Computed values

We ran r2SCAN+rVV10//rev-vdW-DF2 on the reaction CH3NC(CH3)O* + O* → CH3NC(CH2)O* + OH* on the Ru(10-11) surface (remark: the same calculation in rev-vdW-DF2 missed its lab check; the barrier may be too low, as DFT didn't follow the whole path) and found that its transition-state energy relative to the separately adsorbed reactants is 1.20 eV.
When the Ti_Si defect in Ti5Si3 (P63/mcm, No. 193) is calculated with PBEsol + defect scattering theory (remark: not checked against measurements; only the initial slope, as a whole at.% may add far less), the direction-averaged residual resistivity per atomic percent in the dilute limit is 86.5 μΩ cm per at.%.
When Sb in place of one Rh atom 4.3 Å below the Rh(111) surface is calculated with BEEF-vdW on rescaled rev-vdW-DF2 geometries (remark: the same calculation in rev-vdW-DF2 missed its lab check on pure metals), the ΔE_sub (Sb from SbH3(g) − 3/2 H2(g), Rh to Rh(s)) is -1.78 eV.
When the V_Ga defect in monoclinic Ga2O3 (charge +1, spin 1, on the Ga site with 4 O at a mean 1.84 Å, about C1 symmetry, nucleus: Ga with 6 O at 1.91 to 2.17 Å, 4.48 Å from the atom with the most spin) is calculated with PBEsol on HSE06 geometries (remark: a lower, rearranged state exists; the state is in doubt; the isotropic part lacks core polarization), the gallium-69 contact hyperfine constant is -10.3 MHz and the axial hyperfine coupling constant b of ⁶⁹Ga (with A∥ = a + 2b) is 0.77 MHz.
We ran a mean-field microkinetic model on r2SCAN+rVV10//rev-vdW-DF2 (worse than guessing on published processes) on thermal atomic layer deposition of WSi2 from W(C6H6)2, followed by SiHCl3 and then H2, on the Si-terminated (112) surface of tetragonal WSi2 (doses: 10 Pa for 2 s then 100 Pa for 10 s then 100 Pa for 10 s, with 5 s purges) (remark: this model missed its lab check; the model has no sink for the precursor's carbon, so any that stays limits growth; some by-products' volatility is assumed; no growth of WSi2; that may be false, as this functional puts deposition too far uphill) and found that its net Si deposition per ALD cycle at 400 °C is 0.035 atoms/nm² and its net W deposition per ALD cycle at 400 °C is 0.018 atoms/nm².
When the reaction O-[C8H11O2Si]* + HfCp(NMe2)3 → O-Hf(C5H5)(NMe2)2* + [C8H11O2Si]NMe2 (HfCp(NMe2)3 = (cyclopentadienyl)tris(dimethylamido)hafnium) at a full inhibitor layer of trimethoxy(phenyl)silane (bound by SiPh(OMe)3 + H* → SiC8H11O2* + CH4O; 2.1 per nm²), less one molecule per cell, on amorphous SiO2 with 4.1 OH per nm² (1.45 nm² cell, gas at 10 Pa) is calculated with transition-state theory on r2SCAN+rVV10 (remark: not checked against measurements; an unconfirmed saddle; one patch of a glass that a learned potential made; the reference layer relaxed to a lower form; the slab has a lower form; with estimated vibrations), the log₁₀ of the Arrhenius prefactor for the surface reaction starting from the adsorbed state, in s⁻¹, at 250 °C is 12.0 and the log k (base 10, k in s⁻¹) for the surface reaction from the adsorbed state at 250 °C is -5.1.
We ran r2SCAN on r2SCAN+rVV10 geometries on a Si atom (in C3H9OSi; bonded to O and 3 C) of reacted SiMe3(OMe) (split into C3H9OSi (on Al and Ru) and CH3 (on Al and Ru)) on clean RuAl(110) (coverage 1.00 per nm²) (remark: other products may be lower) and found that its atoms-in-molecules (AIM) charge on Si in the ground state is 2.89 e, its Bader charge of Si with the core hole (hole charge included) is 2.20 e and its extra electrons in the adsorbate's Bader volumes with the core hole relative to the ground state (overestimate of charge transfer) is 0.39.
When Au(100) + 3.0 Br/nm² (adsorbed on the bare surface) (1.34 nm² cell) is calculated with r2SCAN+rVV10 (remark: this method missed its lab check on level shifts), the vacuum level relative to the Fermi level is 5.61 eV and the ΔΦ relative to the unmodified surface is 0.49 eV.
When F in place of one Si atom in the top plane of the Ru/Si-terminated CsCl-type RuSi(110) surface (F relaxes off the site) is calculated with r2SCAN+rVV10 on rescaled rev-vdW-DF2 geometries (remark: the same calculation in rev-vdW-DF2 missed its lab check on pure metals), the incorporation energy of F in place of Si (F supplied by gaseous HF minus ½ H2, displaced atom going to crystalline Si) is 1.37 eV and the segregation energy E_seg with respect to the same type of site at a depth of 4.2 Å (negative if this site is favoured) is -2.40 eV.
When Ta3Br7 (Cmce, No. 64) is calculated with rev-vdW-DF2 (remark: on a k-mesh that can miss the band edges), the calculated energy gap is 1.23 eV.
We ran r2SCAN+rVV10 on the reaction Si-O + CH3OH → Si-OCH3 + H-O of one molecule with one Si-O bond in organosilicate glass (SiCOH) with CH3/Si = 2/3 (Si27C18O45H54 model) (at one 1.62 Å bond picked as typical, with the attacked Si bonded to 3 O and 1 C, and the leaving O to 2 Si at an angle of 150° to the bond, at the transition state) (remark: the glass is a bond-switching model) and found that its imaginary frequency (rest of the glass fixed) is 201 cm-1, its leaving-group distance d(Si–O_lg) at the attacked Si is 1.85 Å, its d(Si–O) between the attacked atom and the O from the molecule is 1.82 Å, its distance between the O of the molecule and the transferred H is 1.35 Å and its distance between the leaving O and the transferred H is 1.09 Å.
We ran scalar-relativistic MP2 on a single gas-phase pair of neutral Ag and Cs atoms (lowest electronic state found, spin-unrestricted) (remark: unlike r2SCAN's) and found that its difference between the numbers of majority- and minority-spin electrons at 0.6 Å is 4 and its difference between the numbers of majority- and minority-spin electrons at 0.7 Å is 2.